Compound & Space group & Functional & Result & measured \\
\hline
HfZrTiRh & No. 44 & r2SCAN & per-atom electron population of the occupied Rh(4d) states 8.3; occupied Rh 4d band center relative to the Fermi level -3.17 eV & - \\
Sc2ZrRu3 & No. 123 & r2SCAN & volume-specific absorption cross-section σ_abs/V of a small sphere in H₂O (400–700 nm) 12 μm²/μm³; volume-specific absorption cross-section σ_abs/V of a small sphere in H₂O (700–1350 nm) 8.6 μm²/μm³ & - \\
K2NpHfO6 & No. 225 & r2SCAN & NN Np–O separation 2.07 Å; NN Hf–O separation 2.08 Å; NN K–O separation 2.94 Å & - \\
K2EuSi4O10F & No. 11 & HSE06 & calculated E_g 4.2 eV & - \\
CaPt5 & No. 191 & r2SCAN & CIELAB lightness 84; CIELAB a* 0.00; color parameter b* 4; C*_ab 4 & - \\
La2IrGa & P21/m & r2SCAN & atomic volume 26 Å^3/atom & - \\
MgAuZn4 & No. 63 & r2SCAN & calculated E_g 0.0 eV & - \\
KLaTi2O6 & No. 15 & r2SCAN & per-atom electron population of the occupied Ti(3d) states 2.1; occupied Ti 3d band centre relative to the VBM -2.11 eV; per-atom electron population of the occupied O(2p) states 4.9; occupied O 2p band centre relative to the VBM -1.41 eV & - \\
PbZrF6 & Cmme & r2SCAN + spin-orbit coupling & spin-splitting energy ΔE (VB) 0.00 meV; coefficient α of the SOC-induced valence-band spin splitting 0.00 eV Å; magnitude of the conduction-band spin splitting 0.00 meV; linear spin-splitting coefficient of the conduction band 0.00 eV Å & - \\
(NH4)2Fe(C2O4)Cl3·2H2O & No. 11 & r2SCAN+U+rVV10 & largest local spin moment inside an integration sphere 3.99 Bohr magnetons & - \\
YSc4Al5 & No. 123 & r2SCAN & resistivity–mean free path product along the worst axis 27.1 ×10⁻¹⁶ Ω m² & - \\
jadeite (NaAlSi2O6) & C2/c & r2SCAN & rate of change of the band gap with pressure 64.1 meV/GPa; calculated dE_g/d ln V -8.78 eV; calculated volume deformation potential of the minimum direct band gap -8.78 eV; K 137 GPa & bulk modulus = 125 GPa (jadeite, powder, K0' = 5, high-pressure X-ray diffraction) \\
KNaZn2P2 & No. 164 & r2SCAN shifted to the HSE06 gap & long-wavelength refractive index 2.68; high-frequency dielectric constant 7.21; refractive index at 589 nm 3.09; birefringence in the long-wavelength limit 0.558; refractive-index anisotropy at 589 nm 0.812; absorption threshold for vertical transitions at α = 1 μm⁻¹ 1.85 eV & - \\
Nb6Mo2Ga & No. 164 & r2SCAN & Mo-site V_zz 0.27 ×10²¹ V/m²; EFG asymmetry (Mo) 0.00; absolute value of the nuclear quadrupole coupling constant of molybdenum 0.142 MHz; position of the highest-frequency peak in the molybdenum NQR spectrum 0.043 MHz; Ga-site V_zz -1.50 ×10²¹ V/m²; EFG asymmetry (Ga) 0.00 & - \\
LaNi2In2 & No. 12 & r2SCAN & CIELAB lightness 76; CIELAB a* 0.00; color parameter b* 2; C*_ab 2 & - \\
C11H16NO5P & P21 & r2SCAN+rVV10 & stiffness matrix element C44 10.6 GPa; stiffness matrix element C55 5.1 GPa; stiffness matrix element C66 15.0 GPa; stiffness matrix element C15 -0.3 GPa; stiffness matrix element C25 0.5 GPa; stiffness matrix element C35 3.5 GPa & - \\